First-principles data

With RPBE, we obtain for C on S's site next to W on Mo's site in 2H-MoS2 [P63/mmc] (2H polytype, at the measured lattice, charge 0, Cs symmetry) a bond length C-W (at the defect) of 2.027 Å.